{"compound": "OH-terminated α-cristobalite SiO2(101) with 4.9 single Si-OH groups per nm²", "system": "band of the antisymmetric C-H stretch of CH3 bonded to Si (6 modes per cell) at the reacting site after the step Hf-O-H* + SiMe3(NMe2) → Hf-O-SiMe3* + HNMe2 (earlier: HfCl4 binds at O-H and loses Cl as HCl, then H2O replaces the grafted group's Cl with OH, releasing HCl (three times)), 1.6 nm² cell", "method": "rev-vdW-DF2", "remark": "not checked against measurements; another conformer than in r2SCAN+rVV10; the product may have lower forms", "IR intensity per cell with the field normal to the surface [km/mol]": 9.1}